HSE06 hybrid DFT predicts that Y on Al's site next to interstitial N in wurtzite AlN (space group P63mc) (charge +1, spin 1, about C1 symmetry, nucleus: Al with 4 N at 1.81 to 1.86 Å, 1.81 Å from the atom with the most spin) has a ²⁷Al quadrupolar coupling constant of 12.2 MHz, an EFG asymmetry (V_xx − V_yy)/V_zz of 0.30, an integrated spin magnetization in the atom's Voronoi volume of 0.031 electrons, a s contribution to the site's PAW-sphere spin magnetisation of 0.002 electrons, a p-orbital spin population in the atom's PAW sphere of 0.010 electrons and a d contribution to the site's PAW-sphere spin magnetisation of 0.013 electrons. r²SCAN on HSE06 geometries predicts that the hafnium–calcium complex (Hf_Al–Ca_Al) in α-Al2O3 (space group R-3c) (charge -1, spin 1/2, about C3 symmetry, nucleus: Al with 6 O at 1.85 to 1.98 Å, 5.12 Å from the atom with the most spin, mean of 3 alike) has a ²⁷Al quadrupolar coupling constant of 2.18 MHz and an integrated spin magnetization in the atom's Voronoi volume of 0.001 electrons.